non-crystalline InGaZnO4, In atom (neighbours O at 2.14, 2.14, 2.15, 2.17 and 2.25 Å; nearest metal In at 3.19 Å; 4.31 Å from the defect) at an O vacancy holding one H (charge 0; as H on metal; the missing O was bonded to 1 In, 1 Ga and 1 Zn; nearest metals Ga at 1.8 Å, In at 2.0 Å, Zn at 2.5 Å, Zn at 2.8 Å and Ga at 3.6 Å) by HSE06 on r2SCAN geometries (remark: not checked against measurements; a learned potential made the glass; it may ionize in a larger cell; this method's Ga and In couplings were 30 to 70% too small in two measured radicals; the isotropic part lacks core polarization; this form is never the stable one in HSE06) → isotropic ¹¹⁵In hyperfine coupling 82.0 MHz, principal ¹¹⁵In hyperfine value (smallest in size) 81.0 MHz, principal ¹¹⁵In hyperfine value (middle in size) 81.0 MHz, principal ¹¹⁵In hyperfine value (largest in size) 85.0 MHz